MgAu3Cu [C2/c], neutral Mg vacancy, 30-atom cell, from the pure elements by HSE06 (remark: doubtful: it includes the strain energy of another functional's geometry) -> formation energy 1.9 eV
In3GaAl4Sb8 [Pm], neutral In vacancy (site 3 of 3), 32-atom cell, from the pure elements by PBEsol -> formation energy 2.1 eV
TaW$_{2}$Mo [P4mm, tetragonal], point defect Mo$_{\mathrm{W}}$ (q = 0) (14-fold site), relative to the pure elements, supercell of 32 atoms by r²SCAN+D3(BJ)-ATM -> formation energy -0.1 eV
HgZn2SSe2 [P3m1], neutral Hg-on-Zn antisite (next to 3 S and 1 Se), 24-atom cell, from the pure elements by r²SCAN+SOC -> formation energy 1.2 eV
Pb$_{7}$S$_{3}$Se$_{3}$Te [P1, triclinic], point defect Te$_{\mathrm{Se}}$ (q = 0) (site 3 of 3), relative to the pure elements, supercell of 28 atoms by HSE06 -> formation energy 0.5 eV
Y$_{2}$TeSe [R3m, rhombohedral], point defect Te$_{\mathrm{Se}}$ (q = 0), relative to the pure elements, supercell of 28 atoms by r²SCAN+SOC (remark: doubtful: it includes the strain energy of another functional's geometry) -> formation energy 1.3 eV
MnNiO₆Y₂ [C2/m], neutral Mn on the Y site, 40-atom cell, from the pure elements by r²SCAN+rVV10 -> formation energy 5.9 eV
Ba$_{4}$CaAl$_{5}$Sn [P$\bar{6}$m2, hexagonal], point defect Ba$_{\mathrm{i}}$ (q = 0), relative to the pure elements, supercell of 33 atoms by HSE06 (remark: doubtful: it includes the strain energy of another functional's geometry) -> formation energy 2.4 eV
RuCoNi$_{2}$Si$_{8}$ [I4/mmm, tetragonal], point defect V$_{\mathrm{Si}}$ (q = 0) (site 1 of 2), relative to the pure elements, supercell of 24 atoms by MACE-MPA-0 (machine-learned potential) -> formation energy 1.5 eV
AuCu4Sn3 [Pmm2], neutral Sn-on-Au antisite, 32-atom cell, from the pure elements by r²SCAN+SOC -> formation energy -0.5 eV
Zr2InAl [P4/mmm], neutral Al-on-In antisite, 32-atom cell, from the pure elements by PBEsol -> formation energy 0.0 eV
AuNSr₆ [C2/m], neutral vacant Sr site (9-fold site), 32-atom cell, from the pure elements by r²SCAN -> formation energy 1.3 eV
NbMoCu$_{2}$Al$_{8}$ [P312, trigonal], point defect V$_{\mathrm{Al}}$ (q = 0) (next to 6 Al, 3 Cu and 3 Nb), relative to the pure elements, supercell of 36 atoms by HSE06 (remark: doubtful: it includes the strain energy of another functional's geometry) -> formation energy 0.8 eV
Hf3Zr2CN4 [R3m], neutral Hf vacancy (site 3 of 3), 30-atom cell, from the pure elements by HSE06 (remark: doubtful: it includes the strain energy of another functional's geometry) -> formation energy 2.7 eV
KAuSe$_{2}$ [P4/mbm, tetragonal], point defect V$_{\mathrm{Se}}$ (q = 0), relative to the pure elements, supercell of 32 atoms by PBEsol -> formation energy 1.5 eV
BaMgS$_{2}$O$_{8}$ [R$\bar{3}$, rhombohedral], point defect V$_{\mathrm{S}}$ (q = 0), relative to the pure elements, supercell of 48 atoms by HSE06 (remark: doubtful: it includes the strain energy of another functional's geometry) -> formation energy 14.8 eV